Simulation summary

## CH3NH* → CH3* + NH* on W(110)
r²SCAN+rVV10//rev-vdW-DF2 results
remark: not checked against measurements
energy of reaction with all species adsorbed separately: -1.68 eV

## Si2H6* → SiH3SiH2* + H* on Mo(110) precovered with 10.7 O/nm², surface cell area 1.12 nm²
RPBE//rev-vdW-DF2 results
remark: not checked against measurements; the layer rearranges into a higher form than its reference, and a lower one may exist; an adsorbate has partly split; an adsorbed state may be short-lived; it may split as it lands; the layer rearranges into a lower form than its reference; the layer has a lower arrangement that the search missed
energy of reaction with all species adsorbed separately: -1.08 eV

## amorphous SiO2 with 4.1 OH/nm², reaction O-[C3H9Si]* + Ru(EtCp)2 → O-Ru(EtCp)* + [C3H9Si]EtCp (Ru(EtCp)2 = bis(ethylcyclopentadienyl)ruthenium) at a full inhibitor layer of (dimethylamino)trimethylsilane (bound by SiMe3(NMe2) + H* → SiC3H9* + C2H7N; 2.8 per nm²), less one molecule per cell,, 1.45 nm² supercell
r²SCAN+rVV10 results
remark: not checked against measurements; one patch of a glass that a learned potential made; the slab has a lower form
ΔE_rxn (separated reactants → adsorbed products): 2.73 eV

## CH2C(O)CHCC* → CCCHCO* + CH2* on Ru(10-11)
rev-vdW-DF2 results
remark: not checked against measurements
energy of reaction with all species adsorbed separately: 0.11 eV

## AlH3Cl(ads) → AlH3(ads) + Cl(ads) on IrAl(110) with mixed Al/Ir termination
RPBE//rev-vdW-DF2 results
remark: this method puts whole depositions too far uphill; a bond is so stretched that an adsorbate may be little more than its pieces
energy of reaction with all species adsorbed separately: 0.52 eV

## the reaction CH2N* → CH2* + N* on Si-terminated TaSi2(10-12)
r²SCAN+rVV10//rev-vdW-DF2 results
remark: not checked against measurements; the surface itself rearranges
energy of reaction with all species adsorbed separately: -0.58 eV

## glassy Al2O3, reaction Al-O + HF → Al-F + H-O of one molecule with one Al-O bond, for one 1.88 Å Al–O bond chosen for its low-energy transition state, attacked Al coordinated by 5 O, leaving O by 3 Al, Al–O–Al angles 94° and 131° to that bond
rev-vdW-DF2 on r²SCAN+rVV10 geometries results
remark: the same calculation in r2SCAN+rVV10 missed its lab check on reaction energies; a learned potential made the glass; other bonds change too; the search is unsure in glasses with a metal
reaction energy relative to the gas-phase molecule and the pristine glass (negative = exothermic): -0.75 eV

## H-terminated Si(100)-(2×1), one H per dimer atom, etch step (*Si)2SiF2 + HF(g) + HF(g) → (*Si)SiF3 + *SiH + HF(g) (HF breaking the Si-Si back bond, with a second HF as the proton's relay; once the site has reacted with 1 HF), 1.18 nm² surface cell
ωB97M-V//r²SCAN+rVV10 results
remark: not checked against measurements; other bonds change too
reaction energy from the separated reactants to the separated products: -1.32 eV
reaction energy before product desorption, relative to the separated reactants: -1.54 eV
desorption energy of the gaseous reaction product: 0.22 eV

## the reaction HCOOH* → CHOH* + O* on Rh(111)
r²SCAN+rVV10//rev-vdW-DF2 results
remark: not checked against measurements; the slab's lower magnetic state isn't used
energy of reaction with all species adsorbed separately: 0.12 eV

## surface reaction Si(CH3)2(OC(CH3)(CHC(CH3)(O)))(ads) → Si(CH3)(OC(CH3)(CHC(CH3)(O)))(ads) + CH3(ads) on Ni(111)
optB88-vdW//rev-vdW-DF2 results
remark: not checked against measurements
energy of reaction with all species adsorbed separately: -0.07 eV

## reaction Ni(acac)* → Ni* + acac* on Al/Ni-terminated NiAl(110), acac: acetylacetonate
RPBE//rev-vdW-DF2 results
remark: this method puts whole depositions too far uphill
energy of reaction with all species adsorbed separately: 0.46 eV

## O atom transfer from adsorbed MoOBr4 to the Si-terminated Mo3Si(110) surface, leaving MoBr4*
RPBE//rev-vdW-DF2 results
remark: this method puts whole depositions too far uphill
energy of reaction with all species adsorbed separately: -0.20 eV

## amorphous Si2N2O, reaction Si-O + H2O → Si-OH + H-O of one molecule with one Si-O bond, at one 1.67 Å bond picked for a low product, with the attacked Si bonded to 2 O and 2 N, and the leaving O to 2 Si at an angle of 89° to the bond
rev-vdW-DF2 on r²SCAN+rVV10 geometries results
remark: the same calculation in r2SCAN+rVV10 missed its lab check on reaction energies; a learned potential made the glass; other bonds change too
reaction energy relative to the gas-phase molecule and the pristine glass (negative = exothermic): -0.70 eV

## adsorbate-free β-Si3N4(10-10), etch step SOCl2(g) → Cl (on 1 Si) + SOCl (on 1 N), with the surface's N-Si parted (SOCl2 breaking its S-Cl bond), 1.32 nm² surface cell
HSE06-D3(BJ)//r²SCAN+rVV10 results
remark: not checked against measurements
ΔE_rxn from isolated reactants to product: -4.28 eV

## AlN(0001) with 75% of the surface Al atoms bearing NH2 and 25% bearing NH3, reaction N-H* + Ru(PhEt)(Et-chd) → N-Ru(PhEt)(Et-chd·H)* (Ru(PhEt)(Et-chd) = (1-ethyl-1,4-cyclohexadiene)(ethylbenzene)ruthenium), 1.00 nm² supercell
r²SCAN+rVV10 results
remark: not checked against measurements; includes a surface proton's move; the polar slab has an unscreened field
ΔE_rxn (separated reactants → adsorbed products): 1.64 eV

## reaction Sc(N(CH3)2)2* + H* → Sc(N(CH3)2)* + HN(CH3)2* on Al/Sc-terminated Al3Sc(111)
RPBE//rev-vdW-DF2 results
remark: this method puts whole depositions too far uphill
energy of reaction with all species adsorbed separately: 0.45 eV

## reaction cyclo[CH(SiCl)CHCHCHCH]* → cyclo[CH(Si)CHCHCHCH]* + Cl* on Mo/Si-terminated tetragonal MoSi2(110)
r²SCAN+rVV10//rev-vdW-DF2 results
remark: not checked against measurements
energy of reaction with all species adsorbed separately: 0.23 eV

## surface reaction IrCl2(ads) + H(ads) → IrCl(ads) + HCl(ads) on Si-terminated IrSi(011) (lattice parameters b < a < c)
RPBE//rev-vdW-DF2 results
remark: this method puts whole depositions too far uphill
energy of reaction with all species adsorbed separately: 0.68 eV

## OH-terminated β-Ga2O3(010) with 5.8 terminal OH/nm² plus 5.8 bridging OH/nm², reaction O-H* + (O)2GaEt* → (O)3Ga* + C2H6 (later ligand exchange; following O-H* + GaEt3 → O-GaEt2* + C2H6 and then O-H* + O-GaEt2* → (O)2GaEt* + C2H6; the grafted Ga is bonded to two O and two OH of the surface), 1.37 nm² surface cell
rev-vdW-DF2//r²SCAN+rVV10 results
remark: not checked against measurements
reaction energy to the separated products: 0.54 eV
reaction energy with products still adsorbed: 0.23 eV
energy cost of desorbing the gaseous product from the surface: 0.31 eV

## surface step HF(ads) → F(ads) + H(ads) on C54-phase TiSi2(111) with Si termination
r²SCAN+rVV10//rev-vdW-DF2 results
remark: not checked against measurements
energy of reaction with all species adsorbed separately: -1.26 eV

## decomposition of surface-bound Cu(CH3C(O)CHC(CH2)O)(P(CH3)3) to adsorbed Cu(P(CH3)3) and CH3C(O)CHC(CH2)O fragments on the copper (111) surface
r²SCAN+rVV10//rev-vdW-DF2 results
remark: this method puts whole depositions too far uphill
energy of reaction with all species adsorbed separately: 0.40 eV

## pristine TiN(100), reaction Ru(EtCp)2 → C14H17Ru* + H* (by C-H scission, on the surface's metal atoms; Ru(EtCp)2 = bis(ethylcyclopentadienyl)ruthenium) at a full inhibitor layer of bis(dimethylamino)dimethylsilane (bound by SiMe2(NMe2)2 → SiC4H12N* + C2H6N*; 1.1 per nm²), less one molecule per cell,, 1.78 nm² supercell
optB88-vdW//r²SCAN+rVV10 results
remark: not checked against measurements
ΔE_rxn (separated reactants → adsorbed products): -1.33 eV

## amorphous Si28B6P4O75 (BPSG, 3 B : 2 P : 14 Si), reaction P=O + H2O → P(OH)-OH of one molecule with one P=O bond, attack on P with 4 O ligands, at one double bond of length 1.46 Å selected for a low TS, its O attached to 1 P
r²SCAN+rVV10 results
remark: this method missed its lab check on reaction energies; the glass is a bond-switching model; other bonds change too
reaction energy relative to the gas-phase molecule and the pristine glass (negative = exothermic): -0.10 eV

## the reaction AlHI2* → AlHI* + I* on Al-terminated θ-CuAl2(001)
RPBE//rev-vdW-DF2 results
remark: this method puts whole depositions too far uphill
energy of reaction with all species adsorbed separately: 0.08 eV

## CH3CH(ads) → CH3C(ads) + H(ads) on CoAl(110) with mixed Al/Co termination
rev-vdW-DF2 results
remark: not checked against measurements
energy of reaction with all species adsorbed separately: -0.79 eV

## amorphous Ta2O5 with 4.7 OH per nm², reaction O-H* + HfCl4 → O-HfCl3* + HCl at a full inhibitor layer of butanethiol (bound by BuSH + OH* → C4H9S* + H2O; 3.1 per nm²), 1.27 nm² cell
r²SCAN+rVV10 results
remark: not checked against measurements; one patch of a glass that a learned potential made; the slab has a lower form
reaction energy from the separated reactants to the separated products: -0.70 eV

## Al(N(CH3)2)3I* → Al(N(CH3)2)3* + I* on the Al-terminated γ-TiAl(110) surface
optB88-vdW//rev-vdW-DF2 results
remark: this method puts whole depositions too far uphill
energy of reaction with all species adsorbed separately: -0.08 eV

## loss of one H atom from surface-bound Ta(CH3CH(CH2)CH3)F4 yielding Ta(CH3C(CH2)CH3)F4 and H adsorbates on aluminum-terminated Al3Ta(110)
RPBE//rev-vdW-DF2 results
remark: this method puts whole depositions too far uphill
energy of reaction with all species adsorbed separately: 0.50 eV

## CHNH2* → NH2* + CH* on the Ni/Si-terminated NiSi(010) surface (b < a < c)
r²SCAN+rVV10//rev-vdW-DF2 results
remark: not checked against measurements
energy of reaction with all species adsorbed separately: -0.61 eV

## the reaction Zr(Cp)* → Zr(cyclo[CCHCHCHCH])* + H* on Si-terminated ZrSi2(021) (axes c < a < b)
optB88-vdW//rev-vdW-DF2 results
remark: this method puts whole depositions too far uphill
energy of reaction with all species adsorbed separately: 0.43 eV

## amorphous HfO2 with 6.7 OH per nm², reaction O-[C4H12NSi]* + HfCp(NMe2)3 → O-Hf(C5H5)(NMe2)2* + [C4H12NSi]NMe2 (HfCp(NMe2)3 = (cyclopentadienyl)tris(dimethylamido)hafnium) at a full inhibitor layer of bis(dimethylamino)dimethylsilane (bound by SiMe2(NMe2)2 + H* → SiC4H12N* + C2H7N; 1.7 per nm²), less one molecule per cell,, 1.19 nm² cell
rev-vdW-DF2//r²SCAN+rVV10 results
remark: not checked against measurements; one patch of a glass that a learned potential made
ΔE_rxn (separated reactants → adsorbed products): -1.01 eV
reaction energy from the separated reactants to the separated products: 0.08 eV

## CHNH(ads) → CNH(ads) + H(ads) on Si-terminated PtSi(011) (axes b < a < c)
r²SCAN+rVV10//rev-vdW-DF2 results
remark: not checked against measurements
energy of reaction with all species adsorbed separately: 0.61 eV